Simulation summary

Compound; Symmetry; Case; Functional; Remark; Substitution energy [eV]
ordered SrMg₀.₂₅Zn₀.₇₅; Pmm2; Zr replacing Sr (Zr_Sr) (next to 7 Zn), sublattice concentration 1/16; DFT-PBEsol; -; 1.22
Ti₄GaC₂S; P-6m2; Hg replacing Ga (Hg_Ga), sublattice concentration 1/4; DFT-r2SCAN; -; 0.84
Ta₂Ni₃Zn; P6₃/mmc; Mo replacing Ta (Mo_Ta), sublattice concentration 1/12; MACE-MPA-0 (machine-learned potential); -; 0.04
Ge5Si9C2; Pm; Al substituting for Si (site 4 of 9), 1 in 18; DFT-r2SCAN; -; 0.81
In₃Ga₃P₄As₂; P1; Si replacing As (Si_As) (site 1 of 2), sublattice concentration 1/6; DFT-r2SCAN; -; 1.78
Al₆C₃N₂; R-3m; Br replacing N (Br_N), sublattice concentration 1/8; MACE-MPA-0 (machine-learned potential); -; 3.57
NbMoSe₃Te; P-3m1; Bi replacing Se (Bi_Se) (site 3 of 3), sublattice concentration 1/18; rVV10; -; 1.78
Sc₄BiTe₂Se; P2/m; S replacing Se (S_Se), sublattice concentration 1/4; DFT (LDA); doubtful: it includes the strain energy of another functional's geometry; -0.81
TaWS2Se2; P3m1; In substituting for W, 1 in 4; SevenNet-l3i5 (machine-learned potential); doubtful: it includes the strain energy of another functional's geometry; 2.54
ordered Sn₀.₂₅Ge₀.₇₅O₂; P2/m; Zr replacing Sn (Zr_Sn), sublattice concentration 1/4; PET-MAD-S 1.6 (machine-learned potential); -; -5.08
CsCl-type IrAl; -; Pb replacing Ir (Pb_Ir), sublattice concentration 1/16; SCAN; doubtful: it includes the strain energy of another functional's geometry; 6.89
CoAuIn₃; P3m1; Sn replacing In (Sn_In) (9-fold site), sublattice concentration 1/18; DFT-PBEsol; -; 0.02
ordered In₀.₃₇₅Ga₀.₆₂₅Se₀.₅S₀.₅; P3m1; Bi replacing Se (Bi_Se) (site 4 of 4), sublattice concentration 1/12; rVV10; -; 2.08
Mo₃Te₄; R-3; N replacing Te (N_Te) (3-fold site), sublattice concentration 1/16; DFT-PBEsol; -; 0.90
Mg₆Si₂N; Fm-3m; Sn replacing Mg (Sn_Mg), sublattice concentration 1/48; DFT-PBEsol; doubtful; 0.79
CuHg2GaSe4; I-4; Ni substituting for Ga, 1 in 5; DFT-HSE06; doubtful: it includes the strain energy of another functional's geometry; 1.63
Sn2Ge2Si3; P1; Sb substituting for Si (site 5 of 6), 1 in 12; DFT-PBEsol; doubtful; 0.58
L12 PdCu₃; -; In replacing Pd (In_Pd), sublattice concentration 1/8; DFT-HSE06; doubtful: it includes the strain energy of another functional's geometry; 0.16
Ti₂Ir₃Rh₃; P-6m2; Ta replacing Ti (Ta_Ti) (site 2 of 2), sublattice concentration 1/6; PET-OMat-S (machine-learned potential); -; -0.01
La₂IrPd; Fm-3m; Mn replacing Ir (Mn_Ir), sublattice concentration 1/8; DFT-r2SCAN; -; 1.70
Pt₃In₂; P6₃/mmc; Be replacing Pt (Be_Pt), sublattice concentration 1/24; DFT-HSE06; doubtful; 0.67
V₆RhGa; Pm-3; Au replacing Rh (Au_Rh), sublattice concentration 1/4; DFT-HSE06; -; 1.54
BaPd₂Al; R-3m; Pb replacing Al (Pb_Al), sublattice concentration 1/8; DFT-HSE06; doubtful: it includes the strain energy of another functional's geometry; 0.86
Au5Sn; R32; Hf substituting for Au (next to 10 Au and 2 Sn), 1 in 20; DFT-r2SCAN; doubtful; -1.27
TiPt2Se3Te3; P3m1; Cl substituting for Te (site 3 of 3), 1 in 12; rVV10; -; -0.19
MgLa₃AlS₇; P6₃; Se replacing S (Se_S) (site 3 of 3), sublattice concentration 1/14; GAM; doubtful: it includes the strain energy of another functional's geometry; 0.51
Sc₂Zn₃In₃; Pmmm; Nb replacing Sc (Nb_Sc), sublattice concentration 1/8; DFT-PBEsol; -; 0.98
Cd₃Zn₄S₃Te₄; R3m; P replacing S (P_S) (site 2 of 3), sublattice concentration 1/9; r2SCAN+D3(BJ)-ATM; doubtful: it includes the strain energy of another functional's geometry; 1.94
MoSi2-type Au2Al; I4/mmm; Pt substituting for Al, 1 in 9; DFT-PBEsol; -; 1.28
MoSi2-type Cr₂Al; -; Re replacing Cr (Re_Cr), sublattice concentration 1/18; DFT-r2SCAN; -; -0.56
ordered Cs₁.₅Li₁.₅As; R-3m; Te replacing As (Te_As), sublattice concentration 1/8; SevenNet-l3i5 (machine-learned potential); -; -1.40
SrNiCuZn; R3m; Mn substituting for Ni, 1 in 8; r2SCAN+rVV10; doubtful: it includes the strain energy of another functional's geometry; 0.58